Q: What does optB88-vdW give for In₃Tl₂Cl₂Br₃ (space group Cm) (remark: doubtful)?
A: The electron band mass is 0.31 m0.

Task: estimate the DFT (r2SCAN) result for Sr2HfTe4 (space group Pbam).
Answer: electron band mass 0.46 m0

Task: estimate the DFT (PBEsol) result for SnBaS₂ (space group Pm).
Answer: electron band mass 0.31 m0

Task: estimate the hybrid DFT (HSE06) result for Cd3ZnSTe3 (space group P3m1).
Answer: electron band mass 0.13 m0

Q: What does OFR2 give for Zn₂CdMg₂Te₅ (space group I4̄m2)?
A: The electron band mass is 0.14 m0.

Task: estimate the DFT (r2SCAN) result for Ga4TeSe5 (space group P1).
Answer: electron band mass 0.17 m0

Q: What does mTASK give for Mg₄K₂Cs₂SbP₃ (space group I4mm)?
A: The electron band mass is 0.45 m0.

Q: What does DFT (PBEsol) give for Cs₂K₂SSe (space group P4mm)?
A: The electron band mass is 0.35 m0.